Au3Pt in P4/mmm, #123 was studied in DFT-PBEsol, where its DOS within ~0.2 eV of E_F equals 0.407 states/eV per atom and its ⟨v_F⟩ equals 8.068 10⁵ m/s.